[rev-vdW-DF2] reaction Co(iPr-amd)* → Co* + iPr-amd* on Al/Co-terminated CoAl(110), iPr-amd: N,N'-diisopropylacetamidinate (remark: this method puts whole depositions too far uphill; the program warned about an electronic state): energy change of the surface reaction, each species adsorbed on its own = -0.01 eV
[rev-vdW-DF2] the reaction Mo(OH)Cl4* → MoOCl4* + H* on Mo/Si-terminated tetragonal MoSi2(110) (remark: this method puts whole depositions too far uphill): energy change of the surface reaction, each species adsorbed on its own = 0.07 eV
[optB88-vdW//rev-vdW-DF2] the reaction Ti(N(CH3)2)* → Ti(CH3NCH2)* + H* on Si/Ti-terminated Ti5Si3(0001) (remark: the same calculation in rev-vdW-DF2 missed its lab check; the program warned about an electronic state): ETS − EIS, with the adsorbed reactant as initial state = 0.04 eV
[transition-state theory on rev-vdW-DF2//r2SCAN+rVV10 (no better than guessing on published processes)] bare Ru(0001) vs. methylated amorphous SiO2 standing in for SiOCH, σ(Si-CH3) = 2.8 nm⁻², σ(OH) = 1.4 nm⁻², initial uptake of tricarbonyl(trimethylenemethane)ruthenium after the inhibitor CF3COOH (100 Pa; a full layer wherever it stays), precursor partial pressure 10 Pa (remark: this method missed its lab check on sticking probabilities; first steps on ideal surfaces, not a film's selectivity; one patch of a glass that a learned potential made; the slab may have a lower form; this approach missed its lab check on selectivity): log10[uptake rate on Ru(0001) / uptake rate on SiOCH] at 150 °C = -30.3